DFT results

LAK gives La4C2Br5 (Immm) (crystal structure from r²SCAN, cell edges a, b, c in order of increasing length) (remark: without dispersion, so weakly bound layers or chains may lie too far apart) a ρ₀λ product along a (constant mean free path approximation) of 26.9 ×10⁻¹⁶ Ω m², a ρ₀λ product along b (constant mean free path approximation) of 275 ×10⁻¹⁶ Ω m², a ρλ along the c axis at constant λ of 2810 ×10⁻¹⁶ Ω m² and a ρλ product (constant mean free path, from the direction-averaged conductivity) of 72.8 ×10⁻¹⁶ Ω m².
r²SCAN+SOC gives β-Sn4Ir (r2SCAN-optimized geometry) a ρ₀λ product along a (constant mean free path approximation) of 22.7 ×10⁻¹⁶ Ω m², a ρλ along the c axis at constant λ of 32.1 ×10⁻¹⁶ Ω m² and a ρλ product (constant mean free path, from the direction-averaged conductivity) of 25.1 ×10⁻¹⁶ Ω m².
r²SCAN predicts that YRh3C (Pm-3m) (r2SCAN structure) has a ρ₀λ figure of merit in the constant-mean-free-path approximation of 72.3 ×10⁻¹⁶ Ω m².
r²SCAN predicts that Tl2Mg5 (Ibam) (DFT-r2SCAN optimised structure, c_0 < a_0 < b_0) has a ρ₀λ product along a (constant mean free path approximation) of 17.2 ×10⁻¹⁶ Ω m², a ρ₀λ product along b (constant mean free path approximation) of 15.2 ×10⁻¹⁶ Ω m², a ρλ along the c axis at constant λ of 16.7 ×10⁻¹⁶ Ω m² and a ρλ product (constant mean free path, from the direction-averaged conductivity) of 16.3 ×10⁻¹⁶ Ω m².
GGA-PBEsol predicts that Al2Sr3Ge2 (Immm) (crystal structure from r²SCAN, cell edges a, b, c in order of increasing length) has a ρ₀λ product along a (constant mean free path approximation) of 23.9 ×10⁻¹⁶ Ω m², a ρ₀λ product along b (constant mean free path approximation) of 37.8 ×10⁻¹⁶ Ω m², a ρλ along the c axis at constant λ of 325 ×10⁻¹⁶ Ω m² and a ρλ product (constant mean free path, from the direction-averaged conductivity) of 42.0 ×10⁻¹⁶ Ω m².
r²SCAN gives LuSi (lutetium monosilicide) (Cmcm) (remark: not checked against measurements) a ρ₀λ product along a (constant mean free path approximation) of 46.6 ×10⁻¹⁶ Ω m², a ρ₀λ product along b (constant mean free path approximation) of 31.3 ×10⁻¹⁶ Ω m², a ρλ along the c axis at constant λ of 7.46 ×10⁻¹⁶ Ω m² and a ρλ averaged over directions at constant λ of 16.0 ×10⁻¹⁶ Ω m².
HSE predicts that Ti6O (P-31m) (r2SCAN-optimized geometry) has a ρ₀λ product along a (constant mean free path approximation) of 26.4 ×10⁻¹⁶ Ω m², a ρλ along the c axis at constant λ of 12.1 ×10⁻¹⁶ Ω m² and a ρλ product (constant mean free path, from the direction-averaged conductivity) of 18.9 ×10⁻¹⁶ Ω m².
HSE gives Nb5Sr2O9 (P4/mmm) (r2SCAN-optimized geometry) a ρ₀λ product along a (constant mean free path approximation) of 22.4 ×10⁻¹⁶ Ω m², a ρλ along the c axis at constant λ of 240 ×10⁻¹⁶ Ω m² and a ρλ product (constant mean free path, from the direction-averaged conductivity) of 32.1 ×10⁻¹⁶ Ω m².
GGA-PBEsol predicts that In4NiLa (Cmcm) (r²SCAN meta-GGA geometry, axes labelled b, c, a from longest to shortest) has a ρ₀λ product along a (constant mean free path approximation) of 15.7 ×10⁻¹⁶ Ω m², a ρ₀λ product along b (constant mean free path approximation) of 28.7 ×10⁻¹⁶ Ω m², a ρλ along the c axis at constant λ of 17.4 ×10⁻¹⁶ Ω m² and a ρλ product (constant mean free path, from the direction-averaged conductivity) of 19.2 ×10⁻¹⁶ Ω m².
r²SCAN+SOC predicts that tetragonal Nb5Ge3 (r2SCAN-optimized geometry) has a ρ₀λ product along a (constant mean free path approximation) of 22.3 ×10⁻¹⁶ Ω m², a ρλ along the c axis at constant λ of 27.9 ×10⁻¹⁶ Ω m² and a ρλ product (constant mean free path, from the direction-averaged conductivity) of 23.9 ×10⁻¹⁶ Ω m².
r²SCAN+SOC predicts that blue gold (In2Au) (r2SCAN-optimized geometry) has a ρ₀λ figure of merit in the constant-mean-free-path approximation of 11.5 ×10⁻¹⁶ Ω m².
GGA-PBEsol predicts that LiSrGe2 (Pnma) (r2SCAN structure, axes b < a < c) has a ρ₀λ product along a (constant mean free path approximation) of 24.6 ×10⁻¹⁶ Ω m², a ρ₀λ product along b (constant mean free path approximation) of 21.5 ×10⁻¹⁶ Ω m², a ρλ along the c axis at constant λ of 98.3 ×10⁻¹⁶ Ω m² and a ρλ product (constant mean free path, from the direction-averaged conductivity) of 30.8 ×10⁻¹⁶ Ω m².
HSE predicts that PdLi2Sb (F-43m) (r2SCAN-optimized geometry) has a ρ₀λ figure of merit in the constant-mean-free-path approximation of 11.7 ×10⁻¹⁶ Ω m².
r²SCAN+SOC predicts that L10 ZnPd (r2SCAN-optimized geometry) has a ρ₀λ product along a (constant mean free path approximation) of 14.7 ×10⁻¹⁶ Ω m², a ρλ along the c axis at constant λ of 7.28 ×10⁻¹⁶ Ω m² and a ρλ product (constant mean free path, from the direction-averaged conductivity) of 11.0 ×10⁻¹⁶ Ω m².
r²SCAN predicts that La3Ni4Ga2 (C2/m) (r2SCAN structure, axes b < c < a) has a ρλ product (constant mean free path, from the direction-averaged conductivity) of 18.2 ×10⁻¹⁶ Ω m².
HSE gives InPdLu (P-62m) (remark: not checked against measurements) a ρ₀λ product along a (constant mean free path approximation) of 23.8 ×10⁻¹⁶ Ω m², a ρλ along the c axis at constant λ of 9.30 ×10⁻¹⁶ Ω m² and a ρλ averaged over directions at constant λ of 15.7 ×10⁻¹⁶ Ω m².
r²SCAN predicts that face-centered cubic elemental thallium (r2SCAN-optimized geometry) (remark: the lattice has imaginary phonons at 295 K in one or more functionals) has a ρ₀λ figure of merit in the constant-mean-free-path approximation of 8.11 ×10⁻¹⁶ Ω m².
r²SCAN+SOC predicts that NaSnS2 (R-3m) (r2SCAN structure) (remark: the lattice has imaginary phonons at 295 K in one or more functionals) has a ρ₀λ product along a (constant mean free path approximation) of 16.6 ×10⁻¹⁶ Ω m², a ρλ along the c axis at constant λ of 40.2 ×10⁻¹⁶ Ω m² and a ρλ product (constant mean free path, from the direction-averaged conductivity) of 20.6 ×10⁻¹⁶ Ω m².
HSE gives L12 Ru3Nb (Pm-3m) (remark: not checked against measurements; this method has a lower state, which isn't used) a ρ₀λ figure of merit in the constant-mean-free-path approximation of 4.91 ×10⁻¹⁶ Ω m².
GGA-PBEsol gives β-Mn-type Re2Mo3C (r2SCAN-optimized geometry) a ρ₀λ figure of merit in the constant-mean-free-path approximation of 19.2 ×10⁻¹⁶ Ω m².
LAK gives HfNiGe (Pnma) (r2SCAN structure, axes b < a < c) a ρ₀λ product along a (constant mean free path approximation) of 199 ×10⁻¹⁶ Ω m², a ρ₀λ product along b (constant mean free path approximation) of 87.7 ×10⁻¹⁶ Ω m², a ρλ along the c axis at constant λ of 137 ×10⁻¹⁶ Ω m² and a ρλ product (constant mean free path, from the direction-averaged conductivity) of 126 ×10⁻¹⁶ Ω m².
LAK gives hexagonal NiMg2 (r2SCAN-optimized geometry) a ρ₀λ product along a (constant mean free path approximation) of 17.4 ×10⁻¹⁶ Ω m², a ρλ along the c axis at constant λ of 11.8 ×10⁻¹⁶ Ω m² and a ρλ product (constant mean free path, from the direction-averaged conductivity) of 15.0 ×10⁻¹⁶ Ω m².
HSE predicts that CaCu5-type Cu5La (P6/mmm) (r2SCAN-optimized geometry) has a ρ₀λ product along a (constant mean free path approximation) of 14.2 ×10⁻¹⁶ Ω m², a ρλ along the c axis at constant λ of 6.44 ×10⁻¹⁶ Ω m² and a ρλ product (constant mean free path, from the direction-averaged conductivity) of 10.1 ×10⁻¹⁶ Ω m².
r²SCAN predicts that In9Ir2Ba (P6/mmm) (r2SCAN-optimized geometry) has a ρ₀λ product along a (constant mean free path approximation) of 50.9 ×10⁻¹⁶ Ω m², a ρλ along the c axis at constant λ of 33.1 ×10⁻¹⁶ Ω m² and a ρλ product (constant mean free path, from the direction-averaged conductivity) of 43.2 ×10⁻¹⁶ Ω m².